DFT results

| formula | space group | case | method | remark | result |
|---|---|---|---|---|---|
| Zr<sub>6</sub>Si<sub>2</sub>BC | C2/m | (1,1) superlattice | GGA-PBEsol | - | electronic density of states near the Fermi level (within about 0.4 eV) 0.724 states/eV per atom |
| Mn2FeIr2CoAlGa | Pmm2 | 1 + 1 superlattice | r²SCAN | doubtful: the cells may differ in a second way, such as a distortion that only some of them made, so their differences needn't come from the stated change | electronic density of states near the Fermi level (within about 0.4 eV) 0.491 states/eV per atom; spin polarization P close to the Fermi level 6.92 % |
| Mn<sub>2</sub>C | I4/mcm | - | r²SCAN | doubtful: the average over energy may be far from the value at the Fermi level itself, and can even change the other way | electronic density of states near the Fermi level (within about 0.4 eV) 0.880 states/eV per atom |
| Hf3Zr3FeSe2 | P-62m | 1 + 1 superlattice | rVV10 | - | electronic density of states near the Fermi level (within about 0.4 eV) 0.791 states/eV per atom |
| BiPt<sub>2</sub>CaSb | P2<sub>1</sub>/m | - | GGA-PBEsol | - | electronic density of states near the Fermi level (within about 0.4 eV) 0.455 states/eV per atom |
| GaCuHf | P6<sub>3</sub>/mmc | - | GGA-PBEsol | - | electronic density of states near the Fermi level (within about 0.4 eV) 0.624 states/eV per atom |
| ordered YSn<sub>0.5</sub>Ge<sub>0.5</sub> | Amm2 | (1,1) superlattice | AM05 | - | electronic density of states near the Fermi level (within about 0.4 eV) 0.537 states/eV per atom |
| ZrS<sub>2</sub> | Fm-3m | - | LDA+SOC | - | electronic density of states near the Fermi level (within about 0.4 eV) 0.415 states/eV per atom |